compound & space group & functional & remark & result \\
\hline
ZnRhRuV & F$\bar{4}$3m & DFT-r2SCAN & - & optical dielectric constant (real part, 633 nm) 15; optical dielectric constant (imaginary part, 633 nm) 47 \\
SnPt$_{2}$Mg$_{3}$ & Pmc2$_{1}$ & DFT-r2SCAN & - & distance between the nearest magnesium and platinum atoms 2.65 Å; distance between the nearest platinum and tin atoms 2.79 Å \\
RhZrGe & Pnma & DFT-r2SCAN & metallic, and in good metals electrons carry most of the heat & electronic thermal conductivity from the Wiedemann–Franz law at 300 K 9.1 W m-1 K-1; bulk/shear modulus ratio 2.06; speed of longitudinal sound waves 5.76 km/s; transverse sound velocity 3.13 km/s; Debye velocity 3.49 km/s; θ$_{Debye}$ 407 K; minimum lattice thermal conductivity κ$_{min}$ 1.0 W m-1 K-1 \\
Pt$_{9}$NbY$_{2}$ & P4/mmm & DFT-r2SCAN & - & density of states at the Fermi level with spin-orbit coupling 0.31 per eV per atom; atomization energy per atom with SOC 5.99 eV/atom \\